initially clean Mo(110) with 7.2 F atoms added per nm², recoil ejection of F from the surface, kick along the outward normal to the F atom, which has 3 F-Mo bonds to the surface and is outermost, 0.84 nm² cell at 0 K, one trajectory after a recoil of 5.733 eV by r2SCAN molecular dynamics (remark: may be off, as the trajectory didn't conserve energy well; the fragment may still share charge with the slab where its flight was stopped) → magnetic moment within the F's atomic spheres (at 7.24 fs) 0.00 μB, magnetic moment within the F's atomic spheres (at 15.45 fs) 0.00 μB, magnetic moment within the F's atomic spheres (at 23.52 fs) 0.00 μB, magnetic moment within the F's atomic spheres (at 35.17 fs) 0.00 μB